{"compound": "bcc Mo Σ13 (431)[1̄11] symmetric tilt grain boundary containing Sn", "system": "substituting on the most compressed Mo site, one solute atom per 1.01 nm²", "method": "r²SCAN", "remark": "this method missed its lab check", "segregation energy ΔE_seg from a bulk Mo substitutional site (negative if bound) [eV]": -0.21}